formula; symmetry; theory; remark; ΔE_f [eV/atom]
ScMnTiSi2; C2/m; PET-OMat-S (machine-learned potential); -; -0.64
ZrGeO4 (zirconium orthogermanate); R-3m; optB86b-vdW; -; -2.39
CoAg3Au2Sn8; Pm; PBEsol; -; -0.08
LaBi2; Cmmm; SevenNet-l3i5 (machine-learned potential); -; -0.74
CdSc4Ir2; R-3m; HSE06; -; -0.80
RuInSe4; P2_1/c; r²SCAN; -; -0.38
RbCaSbI6; P312; LDA; doubtful: it relaxed to a cell whose proportions differ from the given one's by over 8%; -1.36
TlPtSbO6; P312; HSE06; doubtful: it includes the strain energy of another functional's geometry; -0.94